- gas-phase dissociative electron attachment e⁻ + InH2Me → InH2 + CH3⁻: r2SCAN-D4//ωB97X-D3(BJ) (remark: not checked against measurements) thermodynamic energy threshold E$_{thr}$ at 0 K 2.59 eV